First-principles data

Within AM05, Ca2MgN2 (C2/m) (-0.5% biaxial strain in the (001) plane) is found to have a ΔE vs. the undeformed cell of 0.451 meV atom⁻¹ and an avg. in-plane stress (+ = tension) of -0.778 GPa.
Within PET-OMAD-S (machine-learned potential), BeSrPH (P3m1, trigonal) is found to have an elastic tensor component C44 of 58.49 GPa, a polycrystalline Poisson's ratio ν (Hill average) of 0.189, a longitudinal wave speed cL in a polycrystal of 6.043 km s⁻¹, a S-wave velocity of the polycrystalline material of 3.743 km s⁻¹ and a Debye temperature ΘD from the average sound velocity of 501.1 K.